GeSeS3 (space group C2/c) by r2SCAN+rVV10 -> average volume per atom 25.3 Å³/atom
Ru2Be17 (space group R-3m) by r2SCAN meta-GGA -> average volume per atom 8.6 Å³/atom
CoInF7 (space group C2221) by r2SCAN+U+rVV10 -> average volume per atom 12.1 Å³/atom
HfY3SrN5 (space group P3m1) by r2SCAN meta-GGA -> average volume per atom 14.7 Å³/atom
AuGe2BO6 (space group P-1) by r2SCAN meta-GGA -> average volume per atom 11.2 Å³/atom
NiSe4 (space group P21/c) by r2SCAN+rVV10 -> average volume per atom 20.4 Å³/atom
GaPtSi2 (space group R-3m) by r2SCAN meta-GGA -> average volume per atom 18.5 Å³/atom
Fe2NbTi (space group Fm-3m) by DFT (PBEsol) -> average volume per atom 13.2 Å³/atom